Calculated properties

MACE-MPA-0 (machine-learned potential) predicts that C4CrW2Zr in #160 has a V/N of 10 Å³/atom.